{"formula": "monolayer of AlInSe3 adopting the α-In2Se3 structure, layer sequence Se–In–Se–Al–Se from top to bottom", "case": "the polar form is the one with its fourfold metal below, in the reversed form with its fourfold metal above, on the polar form's lattice", "xc": "r2SCAN+rVV10", "remark": "not checked against measurements", "K-point valence band edge referenced to the upper vacuum level [eV]": -5.492, "zone-center conduction-band minimum (CBM) measured from the upper-surface vacuum level [eV]": -3.700}
{"formula": "single-layer NbOI2 with the NbOI2 structure", "case": "at +1% biaxial strain, relaxed from a polar start", "xc": "LDA", "remark": "not checked against measurements", "valence band edge referenced to the upper vacuum level [eV]": -5.398, "conduction band edge with respect to the vacuum level above the slab [eV]": -4.781}
{"formula": "a bilayer of MoSSe (Se-Mo-S from the bottom) on MoSSe (S-Mo-Se from the bottom) in AbA BcB stacking", "case": "under a vertical pressure of 8 GPa, sites lettered from the bottom, anions in capitals", "xc": "HSE06 on r2SCAN+rVV10 geometries", "remark": "not checked against measurements", "valence band edge E_v at the zone centre relative to the vacuum above the top surface [eV]": -5.943, "layer-projected weight of the valence band maximum (VBM) on layer 1 from the bottom [%]": 44, "layer-projected weight of the valence band maximum (VBM) on layer 2 from the bottom [%]": 56, "conduction band minimum at K relative to the top vacuum level [eV]": -4.605, "CBM weight on layer 1 from the bottom [%]": 100, "CBM weight on layer 2 from the bottom [%]": 0.00}
{"formula": "PtSSe stacked AbC BaC on a SnS2 layer, its S side down and Se side up (S-Pt-Se)", "case": "sites lettered from the bottom, anions in capitals, strained to a common lattice", "xc": "HSE06 on r2SCAN+rVV10 geometries", "remark": "not checked against measurements", "valence band edge E_v relative to the upper vacuum level (at fractional position 0.31 along the line from Γ to K) [eV]": -5.993, "layer-projected weight of the valence band maximum (VBM) on layer 1 from the bottom [%]": 13, "layer-projected weight of the valence band maximum (VBM) on layer 2 from the bottom [%]": 87, "E_CBM at M w.r.t. the vacuum above the top surface [eV]": -4.331, "CBM weight on layer 1 from the bottom [%]": 97, "CBM weight on layer 2 from the bottom [%]": 3}
{"formula": "a bilayer of boron phosphide on MoSSe (Se-Mo-S from the bottom) in AbA Ba stacking", "case": "sites lettered from the bottom, anions in capitals, strained to a common lattice", "xc": "optB86b-vdW", "remark": "not checked against measurements", "valence band edge referenced to the upper vacuum level [eV]": -5.314, "conduction band edge with respect to the vacuum level above the slab [eV]": -4.360}
{"formula": "a bilayer of GaSe-type GaInS2 (S-In-Ga-S from the bottom) on SnSe2 in AbC AccA stacking", "case": "sites lettered from the bottom, anions in capitals, strained to a common lattice", "xc": "rev-vdW-DF2", "remark": "not checked against measurements", "valence band edge referenced to the upper vacuum level [eV]": -5.753, "conduction band edge with respect to the vacuum level above the slab [eV]": -5.120}
{"formula": "bilayer van der Waals heterostructure of MgBr2 on SnSe2 in the antiparallel AbC BaC configuration", "case": "sites lettered from the bottom, anions in capitals, strained to a common lattice", "xc": "optB86b-vdW", "remark": "not checked against measurements", "valence band edge referenced to the upper vacuum level [eV]": -5.976, "conduction band edge with respect to the vacuum level above the slab [eV]": -5.279}
{"formula": "vdW heterobilayer (top layer MgCl2, bottom layer PtSe2, 0° twist, AbC AbC stacking)", "case": "sites lettered from the bottom, anions in capitals, strained to a common lattice", "xc": "HSE06 on r2SCAN+rVV10 geometries", "remark": "not checked against measurements", "valence band edge E_v at the zone centre relative to the vacuum above the top surface [eV]": -5.862, "layer-projected weight of the valence band maximum (VBM) on layer 1 from the bottom [%]": 100, "layer-projected weight of the valence band maximum (VBM) on layer 2 from the bottom [%]": 0.00, "conduction band edge at a fraction 0.44 of the Γ→M path, referenced to the vacuum level above the slab [eV]": -3.958, "CBM weight on layer 1 from the bottom [%]": 99, "CBM weight on layer 2 from the bottom [%]": 1}
{"formula": "HfSSe stacked AbC AcB on a SnS2 layer, its Se side down and S side up (Se-Hf-S)", "case": "sites lettered from the bottom, anions in capitals, strained to a common lattice", "xc": "optB86b-vdW", "remark": "not checked against measurements", "valence band edge referenced to the upper vacuum level [eV]": -5.858, "conduction band edge with respect to the vacuum level above the slab [eV]": -5.327}
{"formula": "6-layer MoS2 in AbA BcB AbA CaC AbA BcB stacking", "case": "sites lettered from the bottom, anions in capitals", "xc": "rev-vdW-DF2", "remark": "not checked against measurements", "valence band edge referenced to the upper vacuum level [eV]": -5.568, "conduction band edge with respect to the vacuum level above the slab [eV]": -4.660}
{"formula": "an α-In2Se3-type monolayer of AlGaTe3 (Te-Al-Te-Ga-Te from the bottom)", "case": "the polar form is the one with its fourfold metal below, in the reversed form with its fourfold metal above, on the polar form's lattice", "xc": "PBEsol with spin-orbit coupling", "remark": "not checked against measurements; the polar form is unstable", "E_VBM − E_vac(top) at 0.26 of the way from Γ to M [eV]": -4.344, "conduction band edge at a fraction 0.96 of the Γ→M path, referenced to the vacuum level above the slab [eV]": -3.731}
{"formula": "monolayer of Al2SeTe2 adopting the α-In2Se3 structure, layer sequence Te–Al–Te–Al–Se from top to bottom", "case": "the polar form is the one with its fourfold metal below, in the reversed form with its fourfold metal above, on the polar form's lattice", "xc": "LDA", "remark": "not checked against measurements", "valence band edge referenced to the upper vacuum level [eV]": -4.342, "conduction band edge with respect to the vacuum level above the slab [eV]": -3.467}